First-principles data

| Compound | Symmetry | Case | Theory | Remark | Result |
|---|---|---|---|---|---|
| clean Ta(110) | - | ordered monolayer of the carboxylic acid C19H38O2 (R-COOH → RCOO* + ½ H2, R = octadecyl), grafting density 5.21 molecules/nm², 2 per simulation cell | optB88-vdW on rev-vdW-DF2 geometries | not checked against measurements; a carboxylate has bent over, and binds through its carbon too | reaction energy per molecule (from the uncoated surface and the gas, negative if favourable) -4.99 eV |
| fluorinated β-Ga₂O₃(010) with 11.6 F/nm² | - | ligand transfer F* + TiCl4 → Cl* + TiFCl3, which hands Cl to a top Ga atom (originally bonded to 3 F and 2 O), A = 1.37 nm² per surface cell | transition-state theory on HSE06-D3(BJ)//r2SCAN+rVV10 | r2SCAN+rVV10 missed its lab check on barriers; a higher saddle may lie on the way; a lower path may exist; the products lie above the transition state; the saddle may be that of another motion; the surface is metastable, as it has a lower form | log10 of the rate constant of crossing the barrier in s⁻¹ (from the adsorbed state, 150 °C) 7.7; log10 of the rate constant of crossing the barrier in s⁻¹ (from the adsorbed state, 250 °C) 8.7; log10 of the rate constant of crossing the barrier in s⁻¹ (from the adsorbed state, 350 °C) 9.3 |
| elementary step CH₃CC* → CH₂CC* + H* over the silicon-terminated (021) facet of C49-phase TiSi₂ (axis convention a < c < b) | - | - | harmonic transition-state theory on r2SCAN+rVV10//rev-vdW-DF2 | the same calculation in rev-vdW-DF2 missed its lab check on barriers | log10 of the forward rate constant in s⁻¹ (200 °C) 1.7; log10 of the forward rate constant in s⁻¹ (300 °C) 3.6; log10 of the forward rate constant in s⁻¹ (400 °C) 4.9; log10 of the backward rate constant in s⁻¹ (300 °C, per site at unit coverages) 3.3 |
| near-interface dangling-bond defect on a Si atom bonded to three O atoms, in SiO₂ on the polar (0001)/(000-1) surfaces of 4H-SiC | - | 4.6 Å into the amorphous SiO2 from interface 1, the Si face, (0001), of 4H-SiC against SiO2, total charge 0, reaction: Si• + H2O → Si-OH + H | HSE06 + transition-state theory with a kT/h prefactor | one path at one site in one model; a higher saddle may be missing; not checked against measurements | log10 of the zero-point-corrected forward rate per second (at 125 °C) 4.6; log10 of the zero-point-corrected forward rate per second (at 400 °C) 8.3; log10 of the zero-point-corrected reverse rate per second (at 125 °C) -4.6; log10 of the zero-point-corrected reverse rate per second (at 400 °C) 2.8 |
| SiMe3(NMe2) adsorbed on amorphous SiO2 with 2.1 OSiMe3 and 2.1 OH per nm² | - | not dissociated, surface concentration 0.69E14 cm-2 | ωB97M-V//r2SCAN+rVV10 | not checked against measurements; one small patch, and a learned potential made the glass; the surface is metastable, as it has a lower form | adsorption energy (negative if bound) -0.67 eV |
| Cl on O's site in amorphous In-Ga-Zn oxide (In:Ga:Zn = 2:1:1) | - | at an O site originally bonded to Zn at 1.99 Å, Zn at 2.02 Å, In at 2.15 Å, In at 2.17 Å, Fermi level at the conduction band minimum, against ½Cl2 and ½O2 | r²SCAN | a learned potential made the glass; not checked against measurements; one site in one model | formation energy (charge +1) 1.62 eV |
| Rh | Fm-3m | free-standing 0.66 nm thick (111) film, 3 atomic layers, with 8 Cl atoms/nm² adsorbed in an ordered layer on the top face | RPBE on rescaled r2SCAN geometries | - | density of states at the Fermi level (per atom of the conductor) 1.65 states/(eV atom) |
| reaction C6H6* → CHCHCHCHCHCH* on Co(0001) | - | - | rev-vdW-DF2 | - | C-C distance in the transition state (breaking bond) 2.01 Å; magnitude of the transition state's imaginary frequency (rigid slab) 363 cm-1; net Bader charge on the adsorbate in the transition state -0.80 e; zero-point correction to the forward barrier -0.07 eV |
| clean Si(001)-(2×1) with a single substitutional Ga in the top layer, at the nearest equivalent site not directly bonded to the reaction site | - | reaction PH3(g) → PH2* + H* (dissociative adsorption) at the two atoms of one dimer (bare Si and bare Si), lateral cell area of 2.36 nm² | HSE06-D3(BJ)//r2SCAN+rVV10 | not checked against measurements | reaction energy (from the separated reactants to the product) -2.41 eV |
| Ru substituting for Ni at the (110) twin boundary in MnP-type NiSi | - | 1.47 solute atoms per nm² | GGA-PBEsol | not checked against measurements | segregation energy from the same sort of site in bulk NiSi (negative if bound) (most stable site) -0.13 eV |
| non-crystalline InGaZnO₄ | - | O atom (bonded to 1 In, 1 Ga and 1 Zn; 3.38 Å from the defect) at interstitial H (charge -1; as a hydroxyl; nearest metals Ga at 2.5 Å, Ga at 2.5 Å, Zn at 2.6 Å, Zn at 3.0 Å and In at 3.3 Å) | r²SCAN | not checked against measurements; a learned potential made the glass; it may ionize in a larger cell; metals trap two of the electrons, and in HSE06 such forms are almost never as stable as charge +1; includes a lasting rearrangement of the glass; without the cell's charged background, about 0.2 eV higher per unit of positive charge; with the core hole its sign may differ | initial-state O 1s binding-energy shift (relative to its element's mean in the defect-free film) -0.32 eV; initial-state O 1s binding-energy shift (relative to the same atom without the defect) -0.47 eV |
| gaseous MoH2Cl4 | - | name: tetrachlorodihydridomolybdenum | ωB97M-V//ωB97X-D3(BJ) | not checked against measurements; the neutral has a lower form | vertical ionization energy 10.39 eV; adiabatic ionization energy (the cation is in loosely held pieces) 7.21 eV; vertical electron affinity 3.57 eV |
| In-Ga-O in the amorphous phase (In:Ga at. ratio 1:1) | - | In atom (bonded to 6 O at 2.03 to 2.41 Å), melt-quench model no. 1, without defects | HSE06 on r2SCAN geometries | such values missed their lab check, which had only other elements; a learned potential made the glass | quadrupole coupling C_Q of ¹¹⁵In -313 MHz |
| (202̄5)[12̄10] symmetric tilt grain boundary in hcp Zr | - | - | RPBE | the same calculation in r2SCAN missed its lab check; may depend on the cell's size | grain boundary energy 0.486 J/m² |
| Sr-doped m-ZrO₂ (P21/c), 3.12 cat% Sr, with 1.56% compensating O vacancies | - | Zr₃₁SrO₆₃ SQS supercell, one configuration, matched to the polar phase's (111) plane at +2% biaxial strain, own lowest-energy orientation | r2SCAN+rVV10 | - | mean Born effective charge of Sr 2.70 e; mean Born effective charge of Zr 5.29 e; mean Born effective charge of O -2.65 e |
| the reaction AlH(Me-amd)* → AlH* + Me-amd* on Al/Co-terminated CoAl(110) | - | Me-amd: N,N'-dimethylacetamidinate | harmonic transition-state theory on r2SCAN+rVV10//rev-vdW-DF2 | the same calculation in rev-vdW-DF2 missed its lab check on barriers; the slab's lower magnetic state isn't used | log10 of the forward rate constant in s⁻¹ (200 °C) -4.5; log10 of the forward rate constant in s⁻¹ (300 °C) -1.9; log10 of the forward rate constant in s⁻¹ (400 °C) 0.0; log10 of the backward rate constant in s⁻¹ (300 °C, per site at unit coverages) 7.0 |